{"compound": "LaRh2Si2O", "space_group": "I4/mmm, #139", "method": "optB88-vdW", "density of electronic states g(E) within roughly 0.4 eV on either side of the Fermi level [states/eV per atom]": 0.425}
{"compound": "Cs4Cd4P2BiSb", "space_group": "P4mm, #99", "system": "superlattice with a 2 + 2 repeat", "method": "r²SCAN", "volume per atom [Å³/atom]": 33.9}
{"compound": "Sr2Ag2PBi", "space_group": "P3m1, #156", "method": "OFR2", "formation enthalpy [eV per atom]": -0.68}
{"compound": "Ti3Mn3O", "space_group": "P31m, #157", "system": "superlattice with a 1 + 1 repeat", "method": "PBEsol", "volume per atom [Å³/atom]": 13.0}
{"compound": "YBiIn2O6", "space_group": "P-3m1", "system": "1 + 1 superlattice", "method": "MACE-MPA-0 (machine-learned potential)", "formation enthalpy [eV per atom]": -2.11}
{"compound": "Nb5V5Cr2", "space_group": "Pmma", "system": "2 + 2 superlattice", "method": "MACE-MPA-0 (machine-learned potential)", "volume per atom [Å³/atom]": 15.2}
{"compound": "TiSeHBr", "space_group": "R3m, #160", "method": "r2SCAN+rVV10", "calculated VBM–CBM gap [eV]": 1.31}
{"compound": "HfZrTiAlN", "space_group": "Amm2, #38", "system": "superlattice with a 1 + 1 repeat", "method": "PBEsol+DMFT", "long-time d-shell moment in the paramagnet (maximum over sites) [Bohr magnetons]": 0.097, "max. d-shell μ_inst [Bohr magnetons]": 1.579, "quasiparticle mass enhancement": 1.083}
{"compound": "CdRu2P", "space_group": "Cmcm, #63", "method": "r²SCAN", "formation enthalpy [eV per atom]": -0.32}
{"compound": "Fe3Pd4Ni", "space_group": "I4/mmm", "method": "MACE-MPA-0 (machine-learned potential)", "polycrystalline shear modulus in the Voigt-Reuss-Hill approximation [GPa]": 75.38, "VRH-averaged elastic modulus E [GPa]": 197.3, "elastic stiffness c11 [GPa]": 237.5, "elastic stiffness c12 [GPa]": 139.7, "elastic stiffness c13 [GPa]": 141.3, "elastic stiffness c33 [GPa]": 225.8}
{"compound": "Mo3Mg", "space_group": "Pm-3n", "method": "r2SCAN+D3(BJ)-ATM+SOC", "density of electronic states g(E) within roughly 0.4 eV on either side of the Fermi level [states/eV per atom]": 0.770}
{"compound": "Mo4Ir2PtAg", "space_group": "Pmm2", "method": "r²SCAN", "calculated VBM–CBM gap [eV]": 0.00}
{"compound": "Ba3Ca3S5", "space_group": "Cm", "system": "1 + 1 superlattice", "method": "PET-OMAD-S (machine-learned potential)", "θ_D from elastic constants [K]": 291.7}
{"compound": "AgCuCdSnSe4", "space_group": "I-4, #82", "method": "r²SCAN", "formation enthalpy [eV per atom]": -0.42}
{"compound": "CsBiS2", "space_group": "R3m, #160", "method": "PBEsol", "calculated VBM–CBM gap [eV]": 1.16, "measured": "CsBiS2 (β, CsSbS2 type, P21/c): band gap = 1.43 eV"}
{"compound": "Pd2Pt2CoNi", "space_group": "P4mm, #99", "system": "superlattice with a 1 + 1 repeat", "method": "EAM (force field)", "θ_D from elastic constants [K]": 290.9}